Simulation summary

| formula | space group | system | method | CBM depth below vacuum [eV] |
|---|---|---|---|---|
| tetragonal ordered Sn0.5Si0.5O2(1 0 0) slab | I-4 | t_film = 10.5 Å | RPBE | 5.1 |
| monoclinic YCl3 | C2/m | free-standing 2D crystal, N = 2 layers | HSE06@PBE | 2.9 |
| rhombohedral ordered CdS0.2Te0.8(11-20) slab | R3m | t_film = 6.9 Å | DFT-PBE | 3.9 |
| trigonal SnCdSrH2(11-20) slab | P3m1 | t_film = 11.9 Å | RPBE | 3.4 |